Formula	Symmetry	Case	Theory	Remark	Result
MgTi2Zr3	P4/mmm	indium-on-magnesium substitution, 1 in 4	r2SCAN	-	lattice constant a 3.052 Å; cell parameter along the c axis 13.60 Å; doped-site bond distance d_avg, averaged over the 12 nearest neighbours 3.235 Å; change in average atomic volume -0.716 %
MgCuAs	P63mc	(10-10) surface, 14.2 Å film	vdW-DF	-	work function φ 4.48 eV
FeSi2 (iron disilicide)	P4/mmm	niobium-on-silicon substitution, 1 in 16	PBEsol	-	ΔE_sub 1.45 eV
GaSrZn(100) slab	Imm2	6.9 Å film	HSE06	doubtful: it includes the strain energy of another functional's geometry	surface formation energy 0.86 J/m2